Calculated properties

Fe6 Sn6 Tm1 [#191] by r²SCAN -> average volume per atom 17.4 Å^3/atom
TaV3C [Pnma] by r²SCAN -> absorptive part of the interband relative permittivity at 0.5 eV 72, absorptive part of the interband relative permittivity at 0.75 eV 46, absorptive part of the interband relative permittivity at 1 eV 41, absorptive part of the interband relative permittivity at 1.25 eV 37, absorptive part of the interband relative permittivity at 1.5 eV 32, absorptive part of the interband relative permittivity at 2 eV 25
C15 LaNi2 [Fd-3m] by r²SCAN (remark: metallic, and in good metals electrons carry most of the heat) -> electron thermal conductivity k$_e$ at room temperature (WF law) 22 W/(m K), ratio of bulk to shear moduli (K/G) 3.64, longitudinal speed of sound 4.15 km/s, v$_t$ 1.86 km/s, average sound speed v$_{avg}$ 2.10 km/s, Debye temperature 247 K, lower limit of lattice thermal conductivity 0.68 W/(m K)
La$_5$W$_2$O$_{12}$ [C2/m, monoclinic] by r²SCAN+U -> ratio of bulk to shear moduli (K/G) 2.50, longitudinal speed of sound 5.69 km/s, v$_t$ 2.91 km/s, average sound speed v$_{avg}$ 3.26 km/s, Debye temperature 390 K, lower limit of lattice thermal conductivity 1.0 W/(m K)
D-type Er$_2$Si$_2$O$_7$ by r²SCAN -> hole effective mass m$_h$* at 7° to the [10$\bar{1}$] axis 2.2 m_e, hole effective mass m$_h$* at 3° to the [101] axis 3.4 m_e, effective mass of holes in the b direction 4.0 m_e
Ti$_2$NbZn [P4/mmm, tetragonal] by r²SCAN -> V$_{zz}$(Ti) 1.10 ×10²¹ V/m², η$_Q$(Ti) 0.00, magnitude of the Ti quadrupole coupling constant 6.55 MHz, highest nuclear quadrupole resonance frequency of titanium 1.40 MHz, V$_{zz}$(Nb) 4.78 ×10²¹ V/m², η$_Q$(Nb) 0.00
Mg$_2$BiSe [R$\bar{3}$m, rhombohedral] by r²SCAN -> magnitude of the Bi quadrupole coupling constant 578 MHz, highest nuclear quadrupole resonance frequency of bismuth 96.4 MHz, V$_{zz}$(Se) 0.25 ×10²¹ V/m², η$_Q$(Se) 0.00
Ca$_2$SiO$_4$ [C2/c, monoclinic] by r²SCAN -> V$_{zz}$(Si) -2.28 ×10²¹ V/m², η$_Q$(Si) 0.60
CdZnTeSe [P3m1] by r²SCAN+rVV10 shifted to the HSE06 gap -> zero-frequency electronic refractive index 2.66, high-frequency dielectric constant ε$_∞$ 7.09, refractive index n (λ = 589 nm) 2.78, long-wavelength Δn 0.056, Δn at 589 nm 0.202, photon energy at which the direct absorption coefficient reaches 1 μm⁻¹ 0.83 eV
Rh5AuGa4 [P4/mmm] by r²SCAN -> mean atoms-in-molecules (AIM) charge on Rh -0.52 e, mean atoms-in-molecules (AIM) charge on Au -0.20 e, mean atoms-in-molecules (AIM) charge on Ga 0.70 e
ZrPtZnIn [F$\bar{4}$3m, cubic] by r²SCAN -> enthalpy of formation -0.63 eV atom⁻¹
Pd6Ga2Al [P42/mnm] by r²SCAN -> average volume per atom 14.4 Å^3/atom
Tl$_2$AgNbS$_4$ [Fddd, orthorhombic] by r²SCAN -> r2SCAN E$_g$ w/o SOC 2.08 eV
RbHg$_2$BSe$_4$ [I222, orthorhombic] by r²SCAN+rVV10 -> magnitude of the B quadrupole coupling constant 0.148 MHz, highest nuclear quadrupole resonance frequency of boron 0.074 MHz, V$_{zz}$(Se) -35.6 ×10²¹ V/m², η$_Q$(Se) 0.65
DyCuS$_2$ [Pnma, orthorhombic] by r²SCAN -> m$_e$* 0.82 m_e
Sc2MnAl3 [R-3m] by r²SCAN -> plasma frequency 2.59 eV, Fermi-surface rms average of v$_F$ 2.83 ×10⁵ m/s, ρ$_{0λ}$ product 22.7 ×10⁻¹⁶ Ω m², ω$_p$,min 2.36 eV, highest plasma frequency ω$_p$ in any direction 3.00 eV, resistivity scaling figure of merit ρλ for the best axis 18.3 ×10⁻¹⁶ Ω m²
Ba$_2$BiO$_4$ [P1, triclinic] by r²SCAN -> mean atoms-in-molecules (AIM) charge on Ba 1.55 e, mean atoms-in-molecules (AIM) charge on Bi 2.20 e, mean atoms-in-molecules (AIM) charge on O -1.33 e
Pt$_{12}$Zn$_3$Ge [P4/mmm, tetragonal] by r²SCAN -> volume-normalised absorption cross-section of a small spherical particle in water over 400–700 nm 11 μm²/μm³, volume-normalised absorption cross-section of a small spherical particle in water over 700–1350 nm 4.2 μm²/μm³
Sc3CoGa3Ge2 [P-62m] by r²SCAN (remark: metallic, and in good metals electrons carry most of the heat) -> ratio of bulk to shear moduli (K/G) 1.39, longitudinal speed of sound 5.88 km/s, v$_t$ 3.56 km/s, average sound speed v$_{avg}$ 3.93 km/s, Debye temperature 459 K, lower limit of lattice thermal conductivity 1.1 W/(m K)
Ca$_2$Zn$_5$In [Cmcm, orthorhombic] by r²SCAN -> mean atoms-in-molecules (AIM) charge on Ca 1.37 e, mean atoms-in-molecules (AIM) charge on Zn -0.37 e, mean atoms-in-molecules (AIM) charge on In -0.87 e
CaRhSi [P4/nmm] by r²SCAN -> average volume per atom 19.5 Å^3/atom
VMo$_5$ [Cmmm, orthorhombic] by r²SCAN -> C$_{11}$ 411 GPa, C$_{12}$ 155 GPa, C$_{13}$ 218 GPa, C$_{22}$ 478 GPa, C$_{23}$ 155 GPa, C$_{33}$ 409 GPa
TaNb3(PO4)6 [R3] by r²SCAN -> 5d orbital population per Ta atom (occupied states) 2.0, band center ε_5d − E$_{VBM}$ of occupied Ta states -7.65 eV, 4d orbital population per Nb atom (occupied states) 2.5, band center ε_4d − E$_{VBM}$ of occupied Nb states -6.36 eV, 3p orbital population per P atom (occupied states) 1.0, band center ε_3p − E$_{VBM}$ of occupied P states -8.71 eV
Ba$_4$Pd$_3$Ag [Pmm2, orthorhombic] by r²SCAN -> mean ε2 over 800–2500 nm (interband only, no Drude term) 16
CdAlNpO$_6$ [P$\bar{3}$1c, trigonal] by HSE06 -> calculated E$_g$ 2.62 eV
SrBi$_2$Mo$_4$O$_{16}$ [C2/c, monoclinic] by r²SCAN -> average volume per atom 14.0 Å^3/atom
Mg$_3$Pd$_4$Ga$_4$ [Immm, orthorhombic] by r²SCAN -> V$_{zz}$(Ga) -9.02 ×10²¹ V/m², η$_Q$(Ga) 0.25, magnitude of the Ga quadrupole coupling constant 37.3 MHz, highest nuclear quadrupole resonance frequency of gallium 18.8 MHz
Mg$_8$Bi [I4/mmm, tetragonal] by r²SCAN -> D(E$_F$) with spin-orbit interaction 0.39 per eV per atom
Cr$_4$RhIr [F$\bar{4}$3m, cubic] by r²SCAN -> calculated E$_g$ 0.00 eV
Ni$_4$IrZn$_3$ [Pmma, orthorhombic] by r²SCAN -> absorptive part of the interband relative permittivity at 3 eV 11, absorptive part of the interband relative permittivity at 5 eV 7.2
YScCu$_{10}$ [Pmmm, orthorhombic] by r²SCAN -> unscreened Drude plasma energy 5.62 eV, lowest bare plasma energy over all polarisations 4.38 eV, energy of the lowest plasmon mode 10.62 eV, plasmonic quality factor −ε$_1$/ε$_2$ at 633 nm 0.63, opaque-surface solar absorptance α$_{sol}$ 29 %, luminous transmittance of a 10 nm thick film 36 %
BaLaN$_4$ [C2, monoclinic] by r²SCAN -> C$_{11}$ 137 GPa, C$_{12}$ 55.3 GPa, C$_{13}$ 55.6 GPa, C$_{22}$ 116 GPa, C$_{23}$ 65.0 GPa, C$_{33}$ 114 GPa